First-principles data

With PBEsol, we obtain for MnFe2B in No. 62 a shear modulus of 135 GPa and a Young's modulus of 349 GPa.

With r2SCAN+rVV10, we obtain for YTaF8 in No. 14 a formation energy of -3.94 eV/atom.

With PBEsol, we obtain for CrMnIr4 in No. 59 (remark: the magnetic order is undecided) a net magnetic moment of 0.14 μB/atom.

With r²SCAN, we obtain for TaPd2Ge3 in Pmn21 a net magnetic moment of 0.00 μB/atom.

Calculations on W6Ge in No. 63 with r²SCAN yield a volume of 16.3 Å³/atom.

Calculations on V2Mo in No. 139 with r²SCAN yield a net magnetic moment of 0.00 μB/atom.

Calculations on TmPtScO5 in No. 2 with r²SCAN yield a volume of 11.7 Å³/atom.

With r²SCAN, we obtain for MnFeRu2 in No. 25 a formation energy of -0.03 eV/atom.